At the r2SCAN level, BaCa$_{2}$RhIn [P4/mmm] shows a net magnetization of 0.070 T and a spin polarisation at the Fermi level of 4 %.
According to r²SCAN+rVV10 shifted to the HSE06 gap, Ag$_{3}$NbBr$_{2}$Cl$_{6}$ [C2/m] has a refractive index at 589 nm normal to the bc plane of 2.44, a refractive index n$_{b}$ at 589 nm of 2.39 and a refractive index along the c axis at 589 nm of 2.60.
At the r2SCAN level, TiMnSn [P6$_{3}$/mmc] shows a net magnetization of 0.69 μB per atom.
According to r²SCAN+U, MnInCrO$_{4}$ [Imma] has an electron effective mass for density of states calculations of 0.36 m_0, a CB effective density of states at 300 K of 5.4e+18 per cm³, a spacing of the two lowest conduction bands in the spin channel of the CBM of 0.96 eV, an effective hole mass of 8.1 m_0, a valence band DOS mass of 6.3 m_0 and an effective density of states for holes at T = 300 K of 3.9e+20 per cm³.
At the r2SCAN level, Y$_{3}$ZnAl$_{2}$ [P$\bar{3}$m1] shows an electric field gradient V$_{zz}$ at Zn of 0.20 ×10²¹ V/m², an EFG asymmetry parameter η at the Zn site of 0.00, a magnitude of e²qQ/h at the Zn site of 0.593 MHz and a highest ν$_{NQR}$(Zn) of 0.178 MHz.
According to r2SCAN, La$_{2}$GeO$_{2}$S$_{3}$ [Pnma] has an enthalpy of formation of -2.38 eV/atom.
According to r2SCAN, KGeH$_{2}$F$_{8}$ [P$\bar{1}$] has a volume of 13.3 Å3/atom.
At the r2SCAN level, W$_{3}$Co$_{3}$N [Fd$\bar{3}$m] shows a distance between the nearest tungsten and nitrogen atoms of 2.11 angstrom and a Co–Co nearest-neighbor distance of 2.36 angstrom.